First-principles data

RPBE//rev-vdW-DF2 gives H2O on ethylbenzene-modified Ru(0001) (1.3 ethylbenzene molecules nm⁻²) (1.59 nm² cell, PhEt: ethylbenzene) (remark: the same calculation in rev-vdW-DF2 missed its lab check on clean surfaces; the clean surface's cell may differ in width) an adsorption energy difference from the bare surface (positive if weaker) of 0.12 eV.